formula & theory & result \\
\hline
(111) surface of diamond strained by +2% and fully terminated with equal numbers of chlorine, fluorine and hydrogen atoms & our DFT code (LDA) & reaction energy for surface grafting 0.722 eV per site; IE 6.28 eV; electron affinity χs 2.29 eV \\
⅔ Br + ⅓ P on Si(111) at +3% strain & our DFT code (LDA) & reaction energy for surface grafting -0.392 eV per site \\
⅔ CN + ⅓ Cl on the Si face of 3C-SiC(111) at −3% strain & VASP (PBE) & reaction energy for surface grafting 0.246 eV per site; IE 9.33 eV; electron affinity χs 8.21 eV \\
Si(111) surface strained by −2% with CN groups, F atoms and I atoms each occupying one third of the sites & VASP (PBE) & reaction energy for surface grafting -0.481 eV per site; IE 6.38 eV; electron affinity χs 6.02 eV \\
−2.3%-strained Si-polar 3C-SiC(111) with adsorbed bromine & our DFT code (LDA) & reaction energy for surface grafting 0.228 eV per site \\
Ge(111) with 1/3 ML each of Cl, F and N under −2% strain & our DFT code (LDA) & reaction energy for surface grafting 0.678 eV per site; IE 5.95 eV; electron affinity χs 5.95 eV \\